Computed values

L12 TiPd3, under biaxial strain of -1% in the (111) plane | optPBE-vdW | near-Fermi-level density of states (DOS, window half-width ≈ 0.2 eV) 0.659 states/eV per atom | Fermi velocity averaged over the Fermi surface 1.988 10⁵ m/s | strain energy E_s 3.578 meV per atom | average in-plane stress (σ_xx + σ_yy)/2 (tensile > 0) -3.760 GPa
KYbSe2 (potassium ytterbium diselenide) (space group P63/mmc, #194) | r²SCAN | conduction-band effective mass 0.52 m_0
Nb6C5N (space group P-31m, #162) | PET-OMAD-S (machine-learned potential) | C44 115.4 GPa | ν (Hill average) 0.279 | v_L (polycrystal) 7.767 km/s | transverse sound velocity v_t of the polycrystalline aggregate 4.303 km/s | Debye temperature (elastic) 644.6 K
Ta2IrAl3 (space group P63/mmc, #194) | AM05 | near-Fermi-level density of states (DOS, window half-width ≈ 0.4 eV) 0.524 states/eV per atom
RhSbS (space group Pmn21) | PET-MAD-S 1.6 (machine-learned potential) | modulus of rigidity (Hill average) 66.19 GPa | modulus of elasticity (Hill average) 168.3 GPa | ν (Hill average) 0.272 | v_L (polycrystal) 5.350 km/s | transverse sound velocity v_t of the polycrystalline aggregate 2.995 km/s | Debye temperature (elastic) 370.3 K
TaVPd (space group P4mm), at 4.5 GPa | PET-OMat-S (machine-learned potential) | mean atomic volume 15.3 A^3/atom
AgAu2Sb (space group Pmmm, #47) | PBEsol | enthalpy of formation 0.10 eV per atom
LaAlHfO5 (space group C2/c, #15) | HSE06 | strong-absorption onset (α = 10 μm⁻¹) 6.301 eV | optical reflectance for 589 nm light 10.09 % | optical constant n at 589 nm 1.931 | k at 589 nm 0.000 | optical constant n at 193 nm 2.483 | k at 193 nm 0.197
Co4Ni3 (space group I4/mmm) | r²SCAN | near-Fermi-level density of states (DOS, window half-width ≈ 0.2 eV) 0.840 states/eV per atom | near-E_F spin polarization -66.40 % | modulus of rigidity (Hill average) 107.5 GPa | modulus of elasticity (Hill average) 276.6 GPa | C11 402.6 GPa | C12 87.66 GPa
SiI4 (space group I-43m) | MGGAC | calculated band-gap energy 3.36 eV
NbCo2Sn (space group Fm-3m, #225) | HSE06 | near-Fermi-level density of states (DOS, window half-width ≈ 0.2 eV) 0.225 states/eV per atom | near-E_F spin polarization 92.68 % | max. atomic spin moment m_s 1.594 μ_B
C2H8MnN2O4Te2 (space group P21/c, #14), at a pressure of 8 GPa | PBEsol+SOC | net magnetization 0.26 μB per atom
Ca2ScMoO6 (space group C2/m) | LDA (remark: doubtful: it includes the strain energy of another functional's geometry) | enthalpy of formation -3.21 eV per atom
C7H7ClO4 (space group P-1, #2), at a pressure of 1 GPa | rVV10 (remark: doubtful) | conduction-band effective mass 6.42 m_0
Mn3Co4Ge (space group Cmmm, #65) | BEEF-vdW (remark: doubtful: it includes the strain energy of another functional's geometry) | ΔE relative to the I4/mmm configuration 27.64 meV per atom
Au2In2Sb (space group P-3m1, #164) | HSE06 (remark: doubtful) | near-Fermi-level density of states (DOS, window half-width ≈ 0.2 eV) 0.327 states/eV per atom
ReSTe (space group F-43m, #216) | revM06 | calculated E_g^dir 2.444 eV
Y2Sc2BiTe3 (space group Cmmm, #65) | WC (remark: doubtful: it includes the strain energy of another functional's geometry) | enthalpy of formation -1.15 eV per atom
AgPtCu2 (space group P2/c, #13) | PBEsol | calculated band-gap energy 0.00 eV
BaSrZr2O6 (space group Imm2, #44), -2% [100] uniaxial strain | PET-MAD-S 1.6 (machine-learned potential) | strain energy E_s 4.167 meV per atom | uniaxial stress (tension positive) -4.642 GPa
BaPbNCl (space group Pmm2, #25), at a pressure of 6 GPa | PBEsol | calculated band-gap energy 0.00 eV
Mo3TaS7Te (space group Pm, #6) | r2SCAN+D3(BJ) | enthalpy of formation -1.00 eV per atom
CaAt2 (calcium astatide) (space group P-3m1, #164), under biaxial strain of +3% in the (0001) plane | HSE06+D3 | strain perpendicular to the (0001) plane -2.439 %
VRh (space group Cmmm, #65) | r²SCAN | cell parameter a 5.738 Å | b 6.701 Å | cell length c 2.794 Å | crystallographic density D_x 9.511 g/cm3 | ⟨d_NN⟩ 2.486 Å | shortest bond length from Rh to its first coordination sphere 2.633 Å